First-principles data

orthorhombic Bi2Sr3As2 [Fdd2, No. 43], temperature: 300 by PET-OMAD, anharmonic (SCPH), on a structure that the potential relaxed and DFT didn't => minimum static SCPH frequency in the supercell at room temperature with a machine-learning interatomic potential 8 cm^-1, static ω of the softest cell-doubling phonon (T = 300 K, SCPH, ML potential) 8 cm^-1, static frequency of the lowest Γ-point optical phonon, if polar, at room temperature from SCPH with a machine-learned potential 24 cm^-1, lattice anharmonicity σ for thermal plus zero-point displacements at room temperature by SCPH with a machine-learning force field 0.33, vibrational contribution to the free energy at room temperature by SCPH with a machine-learned force field (MLFF) -68.6 meV/atom, onset temperature of phonon stability (SCPH, ML potential) 0.0 K
hexagonal Ta4TiB10 [P6/mmm, No. 191], temperature: 300 by PET-MAD, anharmonic (SCPH), on a structure that the potential relaxed and DFT didn't => minimum static SCPH frequency in the supercell at room temperature with a machine-learning interatomic potential 82 cm^-1, static ω of the softest cell-doubling phonon (T = 300 K, SCPH, ML potential) 135 cm^-1, lattice anharmonicity σ for thermal plus zero-point displacements at room temperature by SCPH with a machine-learning force field 0.18, vibrational contribution to the free energy at room temperature by SCPH with a machine-learned force field (MLFF) 70.0 meV/atom, onset temperature of phonon stability (SCPH, ML potential) 0.0 K, MLIP-based SCPH anharmonicity σ at room temperature excluding zero-point fluctuations 0.14
orthorhombic In2CsSbAs [Pmmn, No. 59], temperature: 300 by PET-MAD, anharmonic (SCPH), on a structure that the potential relaxed and DFT didn't => minimum static SCPH frequency in the supercell at room temperature with a machine-learning interatomic potential 7 cm^-1, static ω of the softest cell-doubling phonon (T = 300 K, SCPH, ML potential) 9 cm^-1, lattice anharmonicity σ for thermal plus zero-point displacements at room temperature by SCPH with a machine-learning force field 0.34, vibrational contribution to the free energy at room temperature by SCPH with a machine-learned force field (MLFF) -79.3 meV/atom, MLIP-based SCPH anharmonicity σ at room temperature excluding zero-point fluctuations 0.34
tetragonal CdMgI4 [I-4, No. 82], temperature: 300 by PET-OMat, anharmonic (SCPH), on a structure that the potential relaxed and DFT didn't => minimum static SCPH frequency in the supercell at room temperature with a machine-learning interatomic potential 12 cm^-1, static ω of the softest cell-doubling phonon (T = 300 K, SCPH, ML potential) 14 cm^-1, static frequency of the lowest Γ-point optical phonon, if polar, at room temperature from SCPH with a machine-learned potential 25 cm^-1, lattice anharmonicity σ for thermal plus zero-point displacements at room temperature by SCPH with a machine-learning force field 0.35, vibrational contribution to the free energy at room temperature by SCPH with a machine-learned force field (MLFF) -88.5 meV/atom, onset temperature of phonon stability (SCPH, ML potential) 0.0 K
Ti3BeB5 [Amm2], temperature: 300 by PET-OMAD, anharmonic (SCPH), on a structure that the potential relaxed and DFT didn't => minimum static SCPH frequency in the supercell at room temperature with a machine-learning interatomic potential 136 cm^-1, static ω of the softest cell-doubling phonon (T = 300 K, SCPH, ML potential) 136 cm^-1, lattice anharmonicity σ for thermal plus zero-point displacements at room temperature by SCPH with a machine-learning force field 0.16, vibrational contribution to the free energy at room temperature by SCPH with a machine-learned force field (MLFF) 87.0 meV/atom, onset temperature of phonon stability (SCPH, ML potential) 0.0 K, MLIP-based SCPH anharmonicity σ at room temperature excluding zero-point fluctuations 0.12
hexagonal Mg2SbN [P6_3/mmc, No. 194], temperature: 300 by PET-OMat, anharmonic (SCPH), on a structure that the potential relaxed and DFT didn't => minimum static SCPH frequency in the supercell at room temperature with a machine-learning interatomic potential -21 cm^-1, static ω of the softest cell-doubling phonon (T = 300 K, SCPH, ML potential) -21 cm^-1, lattice anharmonicity σ for thermal plus zero-point displacements at room temperature by SCPH with a machine-learning force field 0.49, onset temperature of phonon stability (SCPH, ML potential) 660 K, MLIP-based SCPH anharmonicity σ at room temperature excluding zero-point fluctuations 0.52